DFT results

At the DFT-PBE level, Ba2CaWO6 in I4/m (remark: doubtful: it includes the strain energy of another functional's geometry) shows an E_form of -3.00 eV atom⁻¹.
According to WC, In3GaAs4 in R3m has an E_form of -0.22 eV atom⁻¹.
At the DFT-PBEsol level, tetragonal Nb1 O6 P1 Sr2 in P4/mmm, no. 123 shows an E_form of -2.50 eV atom⁻¹.
When ZrSiO4 (phase not stated) is measured, the formation enthalpy is -2033.4 kJ/mol (298 K). At the DFT-PBEsol level, cubic zirconium(IV) silicate in F-43m, no. 216 (remark: doubtful: it includes the strain energy of another functional's geometry) shows an E_form of -3.06 eV atom⁻¹.
According to SevenNet-0 (machine-learned potential), Ge3SiO8 in Immm has an E_form of -1.88 eV atom⁻¹.
At the DFT-PBE level, cubic Mg1 Pt2 in Fd-3m, no. 227 shows an E_form of -0.55 eV atom⁻¹.
According to PBE+D3(BJ), monoclinic Ag2 Cl1 H2 P1 in Pm, no. 6 has an E_form of 0.13 eV atom⁻¹.
At the DFT-PBE level, In2GaAlO6 in Cm (remark: doubtful: it includes the strain energy of another functional's geometry) shows an E_form of -1.82 eV atom⁻¹.
According to DFT-r2SCAN, TaNbCN in P3m1 has an E_form of -0.69 eV atom⁻¹.
At the PET-OMat-S (machine-learned potential) level, orthorhombic Lu1 Rb1 Se1 Te1 in Pmm2, no. 25 shows an E_form of -1.28 eV atom⁻¹.
According to AM05, tetragonal Cu1 Fe5 Rh4 in P4/m, no. 83 (remark: doubtful: it includes the strain energy of another functional's geometry) has an E_form of 0.10 eV atom⁻¹.
According to DFT-PBEsol, rhombohedral Mo1 N5 Ti4 in R-3m, no. 166 (remark: doubtful: it includes the strain energy of another functional's geometry) has an E_form of -1.86 eV atom⁻¹.
At the MACE-MPA-0 (machine-learned potential) level, monoclinic Ge1 Ni3 Ru1 Si3 in Pm, no. 6 shows an E_form of -0.48 eV atom⁻¹.
According to DFT-PBEsol, NiAgIn2 in C2/m has an E_form of -0.08 eV atom⁻¹.
At the SCAN level, cubic Ba1 Nb1 O6 Sr1 Zr1 in F-43m, no. 216 (remark: doubtful: it includes the strain energy of another functional's geometry) shows an E_form of -3.34 eV atom⁻¹.
According to PET-OMat-S (machine-learned potential), Hf2SiGeTe8 in Pmmm has an E_form of -0.21 eV atom⁻¹.
In the lab, SiO2 (alpha quartz, P3121) shows a formation enthalpy of -910.7 kJ/mol (single crystal, 298.15 K). At the DFT-PBE level, hexagonal silicon(IV) oxide in P6222, no. 180 shows an E_form of -2.79 eV atom⁻¹.
At the PET-OMAD-S (machine-learned potential) level, AlB5P6 in Amm2 (remark: doubtful: it includes the strain energy of another functional's geometry) shows an E_form of 0.16 eV atom⁻¹.
At the DFT-PBEsol level, tetragonal Br1 F1 Na1 in I4/mmm, no. 139 shows an E_form of -1.77 eV atom⁻¹.
At the rev-vdW-DF2 level, orthorhombic S8 Ta1 W3 in Pmm2, no. 25 shows an E_form of -1.02 eV atom⁻¹.
At the MACE-MPA-0 (machine-learned potential) level, TaNbC in P3m1 shows an E_form of -0.58 eV atom⁻¹.
According to DFT-PBEsol, orthorhombic Si2 Ta1 Zr1 in Pmmm, no. 47 has an E_form of -0.44 eV atom⁻¹.
According to DFT-PBE, cubic Pb3 Sr1 in Pm-3m, no. 221 has an E_form of -0.36 eV atom⁻¹.
At the PBE+D3(BJ) level, monoclinic As1 Sb1 Se1 Te2 in C2/m, no. 12 shows an E_form of -0.11 eV atom⁻¹.